With rev-vdW-DF2//r2SCAN+rVV10, we obtain for the etch step (*O)SiF3 + CF4(g) → *OCF3 + SiF4(g) (CF4 breaking the last Si-O back bond; once the site has reacted with 2 HF) on amorphous SiO2 with 4.1 OH per nm² (at the Si that starts bonded to F at 1.56, F at 1.57, F at 1.57 and O at 1.60 Å, whose 1.60 Å bond breaks, 1.45 nm² cell) (remark: not checked against measurements; one patch of a glass that a learned potential made; one site of one small amorphous model; the surface is metastable, as it has a lower form) a reactant adsorption energy (negative if bound) of -0.20 eV, a reaction energy ΔEr (free reactants → free products) of 0.07 eV, a reaction energy from separated reactants to separated products at the most favorable site found of -0.08 eV and a reaction energy from separated reactants to adsorbed products of -0.13 eV.
Calculations on the etch step (*Si)SiF3 + HF(g) → *SiH + SiF4(g) (HF breaking the last Si-Si back bond; once the site has reacted with 2 F2) on Si(111), with one F on each top Si atom (1.15 nm² cell) with r2SCAN+rVV10 (remark: not checked against measurements; an adsorbed atom starts beneath the surface) yield an adsorption energy before reaction (negative if bound) of -0.30 eV, a reaction energy ΔE = E(separated products) − E(separated reactants) of -1.91 eV, a reaction energy from the separated reactants to the adsorbed products, before desorption of -2.25 eV and an energy to desorb the gaseous product of 0.35 eV.
With r2SCAN+rVV10, we obtain for the etch step Br2(g) → Br (on 1 Al and 1 N) + Br (on 1 Al) (Br2 breaking its Br-Br bond) on clean AlN(10-10) (cell area 0.93 nm²) (remark: not checked against measurements) a reactant adsorption energy (negative if bound) of -1.59 eV and a ΔE (separated reactants → product) of -2.74 eV.
With RPBE//r2SCAN+rVV10, we obtain for the reaction SiH3CH3(g) → SiH2CH3* + H* (dissociative adsorption) at the two atoms of one dimer (bare Ge and bare Ge) on clean Ge(001)-(2×1) under +1.5% biaxial strain (2.64 nm² supercell) (remark: not checked against measurements) an adsorption energy before reaction (negative if bound) of 0.25 eV and a reaction energy ΔE, separated reactants → product of -0.81 eV.